Simulation summary

low-density a-InGaZnO4 model with ρ = 4.75 g·cm⁻³, O atom (bonded to 2 In, 1 Ga and 1 Zn; 2.34 Å from the defect) at an O vacancy (charge +2; the missing O was bonded to 3 In; nearest metals In at 2.3 Å, In at 2.5 Å, In at 2.7 Å, Ga at 3.2 Å and Ga at 3.6 Å)
functional: r²SCAN
remark: not checked against measurements; a learned potential made the glass; without the cell's charged background, about 0.2 eV higher per unit of positive charge; with the core hole its sign may differ
initial-state O 1s binding-energy shift (relative to its element's mean in the defect-free film): 0.76 eV
initial-state O 1s binding-energy shift (relative to the same atom without the defect): 0.90 eV

amorphous oxide of In and Ga in the atomic ratio 1:1, O atom (bonded to 1 In and 2 Ga; 2.71 Å from the defect) at an O vacancy holding two H (charge 0; as two H on metals; the missing O was bonded to 1 In and 2 Ga; nearest metals Ga at 1.9 Å, Ga at 2.0 Å, In at 2.2 Å, In at 3.5 Å and Ga at 3.7 Å)
functional: r²SCAN
remark: not checked against measurements; a learned potential made the glass; with the core hole its sign may differ
initial-state O 1s binding-energy shift (relative to its element's mean in the defect-free film): -0.32 eV
initial-state O 1s binding-energy shift (relative to the same atom without the defect): -0.12 eV

a-InGaZnO (In:Ga:Zn = 4:1:1), O atom (bonded to 2 In and 1 Zn; 3.72 Å from the defect) at interstitial H (charge +1; as a hydroxyl; nearest metals Zn at 2.4 Å, In at 2.5 Å, In at 2.6 Å, In at 2.7 Å and In at 2.7 Å)
functional: r²SCAN
remark: not checked against measurements; a learned potential made the glass; without the cell's charged background, about 0.2 eV higher per unit of positive charge; with the core hole its sign may differ
initial-state O 1s binding-energy shift (relative to its element's mean in the defect-free film): -0.03 eV
initial-state O 1s binding-energy shift (relative to the same atom without the defect): 0.09 eV

amorphous In-Ga-Zn oxide (In:Ga:Zn = 2:1:1), O atom (bonded to 2 In and 1 Ga; 2.47 Å from the defect) at an O vacancy (charge 0; the missing O was bonded to 1 In and 2 Ga; nearest metals Ga at 1.6 Å, Ga at 1.6 Å, In at 2.1 Å, Zn at 3.2 Å and In at 3.2 Å)
functional: r²SCAN
remark: not checked against measurements; a learned potential made the glass; with the core hole its sign may differ
initial-state O 1s binding-energy shift (relative to its element's mean in the defect-free film): -0.04 eV
initial-state O 1s binding-energy shift (relative to the same atom without the defect): 0.05 eV